crystal & space group & theory & result \\
\hline
TiCo6Ge6 & P6/mmm, hexagonal & DFT (PBEsol) & density of states within about 0.4 eV of the Fermi energy 0.794 states/eV per atom \\
WTi3O8 & Cm, monoclinic & r2SCAN meta-GGA & cell volume per atom 11.4 Å3/atom \\